Simulation summary

tetragonal TaAl (P4/mmm) was studied in PBEsol, where its Drude plasma energy (mean over directions) equals 5.336 eV, its Drude plasma energy (in the basal plane) equals 4.692 eV, its Drude plasma energy (along c) equals 6.434 eV, its resistivity times mean free path, ρλ (mean over directions) equals 13.14 10⁻¹⁶ Ω m², its resistivity times mean free path, ρλ (in the basal plane) equals 16.17 10⁻¹⁶ Ω m² and its resistivity times mean free path, ρλ (along c) equals 9.563 10⁻¹⁶ Ω m².

antiperovskite La3InC was studied in PBEsol, where its Drude plasma energy (mean over directions) equals 2.885 eV, its resistivity times mean free path, ρλ (mean over directions) equals 22.58 10⁻¹⁶ Ω m², its Poisson's ratio (Hill average) equals 0.248, its longitudinal speed of sound in a polycrystal equals 4.080 km/s, its transverse speed of sound in a polycrystal equals 2.361 km/s and its elastic Debye temperature equals 258.3 K.

CuAu3 (Pm-3m) was studied in PBE, where its Drude plasma energy (mean over directions) equals 7.168 eV and its resistivity times mean free path, ρλ (mean over directions) equals 10.43 10⁻¹⁶ Ω m².

Within RPBE, hcp Zn (P6_3/mmc) is found to have a Drude plasma energy (mean over directions) of 9.027 eV, a Drude plasma energy (in the basal plane) of 8.663 eV, a Drude plasma energy (along c) of 9.715 eV, a resistivity times mean free path, ρλ (mean over directions) of 9.337 10⁻¹⁶ Ω m², a resistivity times mean free path, ρλ (in the basal plane) of 9.688 10⁻¹⁶ Ω m² and a resistivity times mean free path, ρλ (along c) of 8.705 10⁻¹⁶ Ω m². In the lab, Zn (P63/mmc) shows a plasma energy of 10.01 eV and a plasma energy of 10 eV.

alpha-Sc was studied in RPBE, where its Drude plasma energy (mean over directions) equals 3.767 eV, its Drude plasma energy (in the basal plane) equals 3.066 eV, its Drude plasma energy (along c) equals 4.874 eV, its resistivity times mean free path, ρλ (mean over directions) equals 9.036 10⁻¹⁶ Ω m², its resistivity times mean free path, ρλ (in the basal plane) equals 14.34 10⁻¹⁶ Ω m² and its resistivity times mean free path, ρλ (along c) equals 5.193 10⁻¹⁶ Ω m².

tetragonal NbTiCr2N2 (P4mm) was studied in PBE, where its Drude plasma energy (mean over directions) equals 5.192 eV, its Drude plasma energy (in the basal plane) equals 6.056 eV, its Drude plasma energy (along c) equals 2.742 eV, its resistivity times mean free path, ρλ (mean over directions) equals 10.54 10⁻¹⁶ Ω m², its resistivity times mean free path, ρλ (in the basal plane) equals 7.988 10⁻¹⁶ Ω m² and its resistivity times mean free path, ρλ (along c) equals 29.15 10⁻¹⁶ Ω m².

Within PBE, TiRh3 (Pm-3m) is found to have a Drude plasma energy (mean over directions) of 5.960 eV, a resistivity times mean free path, ρλ (mean over directions) of 6.979 10⁻¹⁶ Ω m², a Poisson's ratio (Hill average) of 0.269, a longitudinal speed of sound in a polycrystal of 6.206 km/s, a transverse speed of sound in a polycrystal of 3.489 km/s and an elastic Debye temperature of 476.8 K. In the lab, it shows a Debye temperature of 526 K (calorimetric).